Computed values

Within LDA (VWN), Li2TeI6 (R-3) is found to have an effective mass of electrons of 1.01 m_0.

Within PBEsol, CaCdNb4O12 (C2/m) (-1.5% uniaxial strain along [010]) is found to have an effective mass of electrons of 1.39 m_0.

Ni<sub>3</sub>Ti<sub>3</sub>GeSi<sub>2</sub> (Imm2) was studied in PBEsol (remark: doubtful), where its effective mass of electrons equals 0.85 m_0.

Within r²SCAN, InCuBr<sub>4</sub> (I-4) is found to have an effective mass of electrons of 0.42 m_0.

Within HSE06, K2PdCu2Cl8 (C2/m) (remark: doubtful) is found to have an effective mass of electrons of 2.39 m_0.

Within PBEsol, In<sub>2</sub>Ge<sub>2</sub>O<sub>7</sub> (C2/m) (under an applied pressure of 9 GPa) is found to have an effective mass of electrons of 0.26 m_0.

Within LDA, AsSeBr (P3m1) is found to have an effective mass of electrons of 0.38 m_0.

Within r2SCAN+D3(BJ), C<sub>16</sub>H<sub>12</sub>N<sub>2</sub>O<sub>8</sub>PtS<sub>4</sub> (P-1) (under an applied pressure of 6 GPa) is found to have an effective mass of electrons of 1.03 m_0.

ordered Mg<sub>0.375</sub>Zn<sub>0.625</sub>S<sub>0.75</sub>Se<sub>0.25</sub> (P3m1) was studied in r²SCAN, where its effective mass of electrons equals 0.22 m_0.

FeLa<sub>2</sub>LiO<sub>6</sub> (R-3) (under uniaxial strain of -1.5% in the [0001] direction) was studied in r²SCAN (remark: not the ground state), where its effective mass of electrons equals 1.49 m_0.

Within HLE17, Al3LuSc2O9 (P3m1) is found to have an effective mass of electrons of 0.90 m_0.

Ba<sub>5</sub>N<sub>2</sub>SeS (Cm) was studied in HSE06 (remark: doubtful), where its effective mass of electrons equals 0.54 m_0.